hydroxylated m-HfO2(-111) slab with 2.3 singly coordinated and 2.3 bridge-bonded OH groups per nm² of surface, O atom (bonded to C, and to Hf of the surface; O-C 1.16 Å, O-surface Hf 2.50 Å) of intact adsorbed Co(CO)3(NO), surface concentration Γ = 0.76 nm⁻²; HSE06 ΔSCF on r²SCAN+rVV10 geometries (remark: not checked against measurements; a bond of the surface opens); O 1s BE shift (reference: O attached to C in Co(CO)3(NO) vapor) -1.61 eV